Calculated properties

Y2NiMnO6 (P21/c), neutral O vacancy, O-rich / r²SCAN / defect formation energy 4.29 eV
ordered Cd0.25Zn0.75S (P-43m), neutral V_S defect, S-rich regime / r²SCAN / defect formation energy 3.45 eV
PdInSb (P42/mmc), neutral Sb vacancy, Sb-rich / r²SCAN / defect formation energy 0.82 eV
InRbTe2 (I4/mcm), neutral V_Te defect, Te-rich regime / r2SCAN+rVV10 / defect formation energy 2.38 eV
normal spinel TiMg2O4, neutral V_O defect, O-rich regime / r²SCAN / defect formation energy 6.92 eV
Zn2CdTe3 (Cc), neutral V_Zn defect, Zn-rich regime / r2SCAN+rVV10 / defect formation energy 2.48 eV
RaZnC2O6 (R-3), neutral V_O defect, O-rich regime / r²SCAN / defect formation energy 4.36 eV
SrCa3Hf4O12 (Pm), neutral O vacancy, O-rich / r²SCAN / defect formation energy 7.13 eV
Fe2K4O5 (P2_1/c), neutral V_O defect, O-rich regime / r2SCAN+U / defect formation energy 3.83 eV
Ti4AlN3 (P6_3/mmc), neutral V_Al defect, Al-rich regime / r²SCAN / defect formation energy 3.41 eV
AlOs3V2 (P-3m1), neutral Vac_Al defect, Al-rich regime / r²SCAN / defect formation energy 2.54 eV
Ca2GeO4 (I41/acd), neutral O vacancy, O-rich / r²SCAN / defect formation energy 5.03 eV